- CoRhSi (P4/nmm, No. 129): r²SCAN largest spin moment within a sphere 1.54 μB
- CrTaO4 (Cmmm, No. 65): r2SCAN+U largest spin moment within a sphere 2.45 μB
- Gd2Mn2O5S2 (I4/mmm, No. 139): r²SCAN largest spin moment within a sphere 6.89 μB
- RbYFeBr6 (C2, No. 5): r2SCAN+U+rVV10 largest spin moment within a sphere 3.66 μB